Computed values

Calculations on a surface Hf atom (bonded to 5 O and N, and to O of the adsorbate; 1.2 Å below the adsorbate-free surface's top heavy atom; one of 2 alike) beside reacted acetylacetone (enol) (split into C5H7O2 (on Hf) and H (on N)) on aminated monoclinic HfO2(001), with 3.8 bridging NH2 and 3.8 bridging OH per nm² (coverage 0.95 per nm²) with r²SCAN ΔSCF on r²SCAN+rVV10 geometries (remark: its lab check passed, but had no case like this; the surface is metastable, as it has a lower form; its calibration, in a metal, may not carry over; other products may be lower; less sure for a transition metal in a compound) yield a Hf 4f7/2 binding energy (referenced to the vacuum level of the adsorbate-free surface, calibrated to one measured line) of 20.71 eV.